Calculations on cubic As2 Cl8 O3 Te2 (P-43m) with r²SCAN+rVV10 yield a density of 2.81 g/cm^3, an E_compound − E_competing phases of 52 meV per atom and a cohesive energy per atom of 2.93 eV per atom. With HSE06, we obtain for tetragonal Be1 Cd4 S5 (I-4) a formation energy from the elements of -0.83 eV per atom.